DFT results

formula, space group, theory, inverse range of the dielectric screening [Å⁻¹]
cristobalite-like GeSe₂, I4̄2d, a fit to the RPA's screening (on r2SCAN's bands), 1.18
ordered Ge₀.₆₂₅Si₀.₃₇₅S₂, P1, a fit to the RPA's screening (on r2SCAN's bands), 1.22
Sn₂ZrO₆, Cmmm, a fit to the RPA's screening (on r2SCAN's bands), 1.41
ordered PbZr₀.₅Ti₀.₅O₃, I4mm, a fit to the RPA's screening (on r2SCAN's bands), 1.38
wurtzite BeTe, -, a fit to the RPA's screening (on r2SCAN's bands), 1.21
Ni₃Cs₆As₂P₄, Cmcm, a fit to the RPA's screening (on r2SCAN's bands), 1.15
Sc₄Ba₃O₉, R3̄, a fit to the RPA's screening (on r2SCAN's bands), 1.41
LiAgCl2, R-3m, a fit to the RPA's screening (on r2SCAN's bands), 1.35
ZrPtO₄, Cmmm, a fit to the RPA's screening (on r2SCAN's bands), 1.43
AgTlI₂, I4/mcm, a fit to the RPA's screening (on r2SCAN's bands), 1.20
Cd₂MgGeTe₂Se₂, P3m1, a fit to the RPA's screening (on r2SCAN's bands), 1.16
BeZn₃HgSe₅, P1, a fit to the RPA's screening (on r2SCAN's bands), 1.22
AlGaO₃, Cc, a fit to the RPA's screening (on r2SCAN's bands), 1.33
Cs2GeICl3, Pnma, a fit to the RPA's screening (on r2SCAN's bands), 1.15
Al₃MgON₃, Pmn2₁, a fit to the RPA's screening (on r2SCAN's bands), 1.36
Ti₃Bi₄O₁₂, I4̄3d, a fit to the RPA's screening (on r2SCAN's bands), 1.26
Cs₂TeO₃, P3̄, a fit to the RPA's screening (on r2SCAN's bands), 1.25
tetragonal AgI, P4/nmm, a fit to the RPA's screening (on r2SCAN's bands), 1.24
YHF₂, Fm3̄m, a fit to the RPA's screening (on r2SCAN's bands), 1.42
ordered LiMg₀.₅Hg₀.₃₇₅Zn₀.₁₂₅P, P4̄, a fit to the RPA's screening (on r2SCAN's bands), 1.18
Na₆Be₃B₄O₁₂, R3c, a fit to the RPA's screening (on r2SCAN's bands), 1.34
HfOBr₂, Immm, a fit to the RPA's screening (on r2SCAN's bands), 1.23
ordered LiMg₀.₅Zn₀.₅As, P4̄m2, a fit to the RPA's screening (on r2SCAN's bands), 1.17
PbSeO₃, P2₁/m, a fit to the RPA's screening (on r2SCAN's bands), 1.32
KCsAs, R3̄m, a fit to the RPA's screening (on r2SCAN's bands), 1.08
Hg3ZnAu8O16, C2, a fit to the RPA's screening (on r2SCAN's bands), 1.41
InSiSe₃, R3̄, a fit to the RPA's screening (on r2SCAN's bands), 1.21
wolframite-type TaGaO₄, -, a fit to the RPA's screening (on r2SCAN's bands), 1.47
Na₂B₄O₇, I4₁cd, a fit to the RPA's screening (on r2SCAN's bands), 1.41
SnHfZn₂N₄, Pc, a fit to the RPA's screening (on r2SCAN's bands), 1.38
Be₂MgSe₃, Cc, a fit to the RPA's screening (on r2SCAN's bands), 1.22
α-V₂O₅, -, a fit to the RPA's screening (on r2SCAN's bands), 1.32